Simulation summary

InGaZnO4 (space group R3m) doped with 1.4×10²¹ cm⁻³ Al on 11.1% of the Ga sites, crystal with Ga and Zn in separate layers, periodic array of neutral dopants, at the undoped r2SCAN lattice, no spin-orbit coupling by r2SCAN meta-GGA (remark: not checked against measurements) → conduction band velocity normalized to the undoped band's at the level one electron per dopant would reach (corrected for the dopant array's band folding) 0.99, spectral weight of the unfolded conduction band at the level corresponding to one electron per dopant 99 %, Al character of the conduction band at the Fermi level corresponding to one electron per dopant 0.6 %, site-projected conduction-band weight (replaced atom, before doping, at the level reached with one electron per dopant) 1.8 %
P-4m2 Si3Ge with 7.5×10²⁰ N atoms/cm³ occupying 2.08% of the Si positions, ordered alloy, periodic array of neutral dopants, site beside 4 Si, at the undoped r2SCAN lattice, site symmetry m, no spin-orbit coupling by r2SCAN meta-GGA (remark: not checked against measurements) → conduction band velocity normalized to the undoped band's at the level one electron per dopant would reach (corrected for the dopant array's band folding) 0.72, spectral weight of the unfolded conduction band at the level corresponding to one electron per dopant 61 %, N character of the conduction band at the Fermi level corresponding to one electron per dopant 3.3 %, site-projected conduction-band weight (replaced atom, before doping, at the level reached with one electron per dopant) 1.5 %
3C-SiC (space group F-43m) doped with 1.8×10²¹ cm⁻³ P occupying 3.7% of the Si sites, periodic array of neutral dopants, at the undoped r2SCAN lattice, no spin-orbit coupling by LAK on r2SCAN geometries (remark: not checked against measurements) → Fermi velocity relative to that of the undoped band, corrected for supercell zone folding 0.99, spectral weight retained by the unfolded band at E_F 98 %, phosphorus admixture in the band at the Fermi energy 6.5 %, projection of the pristine host band onto the atom the dopant replaces, at the Fermi surface 2.6 %
Ti-doped In2O3 (Ia-3, 9.5×10²⁰ cm⁻³, 3.12% of In sites substituted), periodic array of neutral dopants, site beside 6 O, at the undoped r2SCAN lattice, site symmetry 2, no spin-orbit coupling by r2SCAN meta-GGA (remark: not checked against measurements; another form is close in energy, and other methods may prefer it) → Fermi velocity relative to that of the undoped band, corrected for supercell zone folding 0.96, spectral weight retained by the unfolded band at E_F 96 %, titanium admixture in the band at the Fermi energy 1.0 %, projection of the pristine host band onto the atom the dopant replaces, at the Fermi surface 1.7 %
Ge (Fd-3m) doped with 1.85 at.% substitutional P (8.1×10²⁰ cm⁻³), periodic array of neutral dopants, at the undoped r2SCAN lattice, no spin-orbit coupling, conduction band edge taken at L by r2SCAN meta-GGA (remark: not checked against measurements) → Fermi velocity relative to that of the undoped band, corrected for supercell zone folding 0.96, spectral weight retained by the unfolded band at E_F 89 %, phosphorus admixture in the band at the Fermi energy 7.3 %, projection of the pristine host band onto the atom the dopant replaces, at the Fermi surface 1.9 %
GaAs (F-43m) with C replacing 1.56% of the As atoms (3.4×10²⁰ cm⁻³), periodic array of neutral dopants, at the undoped r2SCAN lattice, no spin-orbit coupling by LAK on r2SCAN geometries (remark: not checked against measurements) → Fermi velocity relative to that of the undoped band, corrected for supercell zone folding 0.98, spectral weight retained by the unfolded band at E_F 98 %, carbon admixture in the band at the Fermi energy 0.9 %, projection of the pristine host band onto the atom the dopant replaces, at the Fermi surface 1.1 %
InGaZnO4 (R3m) with Sr on 25% of the Zn sites (3.1×10²¹ cm⁻³), crystal with Ga and Zn in separate layers, periodic array of neutral dopants, at the undoped r2SCAN lattice, no spin-orbit coupling by r2SCAN meta-GGA (remark: not checked against measurements) → conduction band velocity normalized to the undoped band's at the level one electron per dopant would reach (corrected for the dopant array's band folding) 1, spectral weight of the unfolded conduction band at the level corresponding to one electron per dopant 89 %, Sr character of the conduction band at the Fermi level corresponding to one electron per dopant 1.0 %, site-projected conduction-band weight (replaced atom, before doping, at the level reached with one electron per dopant) 1.9 %
Ge (Fd-3m) with Si on 0.781% of the Ge sites (3.4×10²⁰ cm⁻³), periodic array of neutral dopants, at the undoped r2SCAN lattice, no spin-orbit coupling, conduction band edge taken at L by HSE06 on r2SCAN geometries (remark: not checked against measurements) → conduction band velocity normalized to the undoped band's at the level one electron per dopant would reach (corrected for the dopant array's band folding) 1, spectral weight of the unfolded conduction band at the level corresponding to one electron per dopant 100 %, Si character of the conduction band at the Fermi level corresponding to one electron per dopant 0.6 %, site-projected conduction-band weight (replaced atom, before doping, at the level reached with one electron per dopant) 0.8 %
Zn-site-doped ZnO (P63mc, [Hf]/([Hf]+[Zn]) = 2.78%, N_Hf = 1.2×10²¹ cm⁻³), periodic array of neutral dopants, at the undoped r2SCAN lattice, no spin-orbit coupling by LAK on r2SCAN geometries (remark: not checked against measurements) → Fermi velocity relative to that of the undoped band, corrected for supercell zone folding 0.99, spectral weight retained by the unfolded band at E_F 98 %, hafnium admixture in the band at the Fermi energy 1.3 %, projection of the pristine host band onto the atom the dopant replaces, at the Fermi surface 1.2 %
bulk SnO2 (P42/mnm) in which Sb substitutes for 6.25 mol% of the Sn (dopant density 1.7×10²¹ cm⁻³), periodic array of neutral dopants, at the undoped r2SCAN lattice, no spin-orbit coupling by LAK on r2SCAN geometries (remark: not checked against measurements) → Fermi velocity relative to that of the undoped band, corrected for supercell zone folding 1.01, spectral weight retained by the unfolded band at E_F 90 %, antimony admixture in the band at the Fermi energy 12 %, projection of the pristine host band onto the atom the dopant replaces, at the Fermi surface 3.4 %
InGaZnO4 (R3m) with Nb on 11.1% of the In sites (1.4×10²¹ cm⁻³), crystal with Ga and Zn in separate layers, periodic array of neutral dopants, at the undoped r2SCAN lattice, site symmetry m, no spin-orbit coupling by HSE06 on r2SCAN geometries (remark: not checked against measurements; another form is close in energy, and other methods may prefer it) → Fermi velocity relative to that of the undoped band, corrected for supercell zone folding 0.92, spectral weight retained by the unfolded band at E_F 90 %, niobium admixture in the band at the Fermi energy 5.5 %, projection of the pristine host band onto the atom the dopant replaces, at the Fermi surface 2.9 %
SiGe (F-43m) with In replacing 1.56% of the Si atoms (3.7×10²⁰ cm⁻³), ordered alloy, periodic array of neutral dopants, at the undoped r2SCAN lattice, no spin-orbit coupling by TASK on r2SCAN geometries (remark: not checked against measurements) → Fermi velocity relative to that of the undoped band, corrected for supercell zone folding 0.93, spectral weight retained by the unfolded band at E_F 81 %, indium admixture in the band at the Fermi energy 5.1 %, projection of the pristine host band onto the atom the dopant replaces, at the Fermi surface 0.6 %
β-Ga2O3 (space group C2/m) doped with 1.6×10²¹ cm⁻³ F (2.78% substitution on the O sublattice), periodic array of neutral dopants, site beside 3 Ga (1 of them tetrahedral), at the undoped r2SCAN lattice, site symmetry m, no spin-orbit coupling by TASK on r2SCAN geometries (remark: not checked against measurements; another form is close in energy, and other methods may prefer it) → Fermi velocity relative to that of the undoped band, corrected for supercell zone folding 1, spectral weight retained by the unfolded band at E_F 98 %, fluorine admixture in the band at the Fermi energy 1.1 %, projection of the pristine host band onto the atom the dopant replaces, at the Fermi surface 1.4 %
β-Ga2O3 (C2/m) with W on 4.17% of the Ga sites (1.6×10²¹ cm⁻³), periodic array of neutral dopants, site beside 6 O, at the undoped r2SCAN lattice, site symmetry m, no spin-orbit coupling by r2SCAN meta-GGA (remark: not checked against measurements; dopant states pin the Fermi level, so the carrier count is an estimate) → band velocity relative to the undoped band's (corrected for the array's band folding, conduction band, at the level that 0.5 electrons per dopant would reach) 0.98, spectral weight kept by the unfolded band (conduction band, at the level that 0.5 electrons per dopant would reach) 96 %, share of the band on W (conduction band, at the level that 0.5 electrons per dopant would reach) 1.4 %, share of the band on the replaced atom before doping (conduction band, at the level that 0.5 electrons per dopant would reach) 2.2 %
InAs (F-43m) with S replacing 3.12% of the As atoms (5.6×10²⁰ cm⁻³), periodic array of neutral dopants, at the undoped r2SCAN+rVV10 lattice, no spin-orbit coupling by TASK on r2SCAN geometries (remark: not checked against measurements) → Fermi velocity relative to that of the undoped band, corrected for supercell zone folding 0.98, spectral weight retained by the unfolded band at E_F 93 %, sulfur admixture in the band at the Fermi energy 2.0 %, projection of the pristine host band onto the atom the dopant replaces, at the Fermi surface 1.3 %
P-4m2 Si3Ge with 2.5×10²⁰ C atoms/cm³ occupying 0.694% of the Si positions, ordered alloy, periodic array of neutral dopants, site beside 4 Si, at the undoped r2SCAN lattice, site symmetry -42m, no spin-orbit coupling by r2SCAN meta-GGA (remark: not checked against measurements; another form is close in energy, and other methods may prefer it) → conduction band velocity normalized to the undoped band's at the level one electron per dopant would reach (corrected for the dopant array's band folding) 1.01, spectral weight of the unfolded conduction band at the level corresponding to one electron per dopant 99 %, C character of the conduction band at the Fermi level corresponding to one electron per dopant 0.0 %, site-projected conduction-band weight (replaced atom, before doping, at the level reached with one electron per dopant) 0.2 %
Si3Ge (P-4m2) with Sn on 6.25% of the Ge sites (7.5×10²⁰ cm⁻³), ordered alloy, periodic array of neutral dopants, at the undoped r2SCAN lattice, no spin-orbit coupling by TASK on r2SCAN geometries (remark: not checked against measurements) → conduction band velocity normalized to the undoped band's at the level one electron per dopant would reach (corrected for the dopant array's band folding) 1, spectral weight of the unfolded conduction band at the level corresponding to one electron per dopant 99 %, Sn character of the conduction band at the Fermi level corresponding to one electron per dopant 1.6 %, site-projected conduction-band weight (replaced atom, before doping, at the level reached with one electron per dopant) 1.6 %
Zn-site-doped ZnO (P63mc, [Sb]/([Sb]+[Zn]) = 2.78%, N_Sb = 1.2×10²¹ cm⁻³), periodic array of neutral dopants, at the undoped r2SCAN lattice, site symmetry 3m, no spin-orbit coupling by LAK on r2SCAN geometries (remark: not checked against measurements; another form is close in energy, and other methods may prefer it) → Fermi velocity relative to that of the undoped band, corrected for supercell zone folding 0.87, spectral weight retained by the unfolded band at E_F 76 %, antimony admixture in the band at the Fermi energy 6.3 %, projection of the pristine host band onto the atom the dopant replaces, at the Fermi surface 1.2 %
Si (Fd-3m) with Ge on 0.463% of the Si sites (2.3×10²⁰ cm⁻³), periodic array of neutral dopants, at the undoped r2SCAN lattice, no spin-orbit coupling by LAK on r2SCAN geometries (remark: not checked against measurements; the relaxation didn't fully converge) → conduction band velocity normalized to the undoped band's at the level one electron per dopant would reach (corrected for the dopant array's band folding) 1, spectral weight of the unfolded conduction band at the level corresponding to one electron per dopant 100 %, Ge character of the conduction band at the Fermi level corresponding to one electron per dopant 0.6 %, site-projected conduction-band weight (replaced atom, before doping, at the level reached with one electron per dopant) 0.5 %
Sb-doped In2O3 (Ia-3, 9.5×10²⁰ cm⁻³, 3.12% of In sites substituted), periodic array of neutral dopants, site beside 6 O, at the undoped r2SCAN lattice, site symmetry -3, no spin-orbit coupling by LAK on r2SCAN geometries (remark: not checked against measurements; another form is close in energy, and other methods may prefer it) → Fermi velocity relative to that of the undoped band, corrected for supercell zone folding 0.99, spectral weight retained by the unfolded band at E_F 87 %, antimony admixture in the band at the Fermi energy 6.3 %, projection of the pristine host band onto the atom the dopant replaces, at the Fermi surface 1.8 %
InGaZnO4 (space group R3m) doped with 1.4×10²¹ cm⁻³ Si on 11.1% of the Zn sites, crystal with Ga and Zn in separate layers, periodic array of neutral dopants, at the undoped r2SCAN lattice, no spin-orbit coupling by r2SCAN meta-GGA (remark: not checked against measurements) → Fermi velocity relative to that of the undoped band, corrected for supercell zone folding 0.99, spectral weight retained by the unfolded band at E_F 95 %, silicon admixture in the band at the Fermi energy 0.5 %, projection of the pristine host band onto the atom the dopant replaces, at the Fermi surface 1.1 %
Sn-substituted GaN (P63mc, Ga-site dopant fraction 2.08%, dopant density 9.2×10²⁰ cm⁻³), periodic array of neutral dopants, at the undoped r2SCAN lattice, no spin-orbit coupling by LAK on r2SCAN geometries (remark: not checked against measurements) → Fermi velocity relative to that of the undoped band, corrected for supercell zone folding 0.95, spectral weight retained by the unfolded band at E_F 81 %, tin admixture in the band at the Fermi energy 7.5 %, projection of the pristine host band onto the atom the dopant replaces, at the Fermi surface 0.8 %
InGaZnO4 (space group R3m) doped with 1.4×10²¹ cm⁻³ Tl on 11.1% of the In sites, crystal with Ga and Zn in separate layers, periodic array of neutral dopants, at the undoped r2SCAN lattice, no spin-orbit coupling by HSE06 on r2SCAN geometries (remark: not checked against measurements) → conduction band velocity normalized to the undoped band's at the level one electron per dopant would reach (corrected for the dopant array's band folding) 0.94, spectral weight of the unfolded conduction band at the level corresponding to one electron per dopant 85 %, Tl character of the conduction band at the Fermi level corresponding to one electron per dopant 16 %, site-projected conduction-band weight (replaced atom, before doping, at the level reached with one electron per dopant) 2.9 %
heavily gallium-doped 3C-SiC (F-43m) with 1.56% silicon-site substitution (7.6×10²⁰ cm⁻³), periodic array of neutral dopants, at the undoped r2SCAN lattice, no spin-orbit coupling by TASK on r2SCAN geometries (remark: not checked against measurements) → Fermi velocity relative to that of the undoped band, corrected for supercell zone folding 0.89, spectral weight retained by the unfolded band at E_F 77 %, gallium admixture in the band at the Fermi energy 4.5 %, projection of the pristine host band onto the atom the dopant replaces, at the Fermi surface 0.4 %